Calculated properties

AlCa2MnS5 in Cmc21 was studied in r2SCAN meta-GGA, where its number of 3d electrons per manganese atom in filled states equals 5.3, its VBM-referenced center of mass of the occupied Mn 3d partial DOS equals -3.22 eV, its number of 3p electrons per aluminum atom in filled states equals 1.7, its number of 3p electrons per sulfur atom in filled states equals 5.0 and its VBM-referenced center of mass of the occupied S 3p partial DOS equals -2.80 eV.
MnSb2Zr in C2/m was studied in r2SCAN meta-GGA, where its number of 5p electrons per antimony atom in filled states equals 3.6 and its centre of gravity of the occupied Sb 5p states with respect to the Fermi energy equals -2.88 eV.
Ag3AsF6I2 in C2/m was studied in r2SCAN+rVV10, where its number of 4d electrons per silver atom in filled states equals 9.9, its VBM-referenced center of mass of the occupied Ag 4d partial DOS equals -2.74 eV, its number of 4s electrons per arsenic atom in filled states equals 0.6, its VBM-referenced center of mass of the occupied As 4s partial DOS equals -11.85 eV, its number of 4p electrons per arsenic atom in filled states equals 0.9 and its VBM-referenced center of mass of the occupied As 4p partial DOS equals -8.08 eV.
Within r2SCAN meta-GGA, CsO8ScTe3 in P-1 is found to have a number of 5p electrons per cesium atom in filled states of 6.0, a VBM-referenced center of mass of the occupied Cs 5p partial DOS of -6.07 eV, a number of 3d electrons per scandium atom in filled states of 1.1, a VBM-referenced center of mass of the occupied Sc 3d partial DOS of -2.80 eV, a number of 5s electrons per tellurium atom in filled states of 1.3 and a VBM-referenced center of mass of the occupied Te 5s partial DOS of -7.89 eV.